First-principles data

* rock salt sodium bromide [Fm-3m], (001) in-plane biaxial strain of +4.5%, no out-of-plane cell relaxation: HSE06 calculated minimum direct band gap 5.160 eV; vs measured: unstrained NaBr (Fm-3m): band gap = 7.7 eV (single crystal)
* rhombohedral bismuth ferrite [R3c], under an applied pressure of 10 GPa: HSE06 calculated minimum direct band gap 3.378 eV, maximum spin magnetic moment on a single atom 3.869 μB; vs measured: BiFeO3 (R3c) at ambient pressure: ordered moment = 3.8 μB (for Fe, approximate)
* monoclinic ordered GeSe0.5Te0.5 [P21/m]: GW (G0W0@PBE) calculated minimum direct band gap 0.441 eV
* ZrTiS4 [P-3m1]: HSEsol (remark: doubtful: the step to a band edge, which was taken from another method's bands, may not hold here) calculated minimum direct band gap 1.031 eV